Calculated properties

When trigonal Cu2HgI2Te [P31] is calculated with r2SCAN+rVV10, the net magnetic moment is 0.00 μB/atom.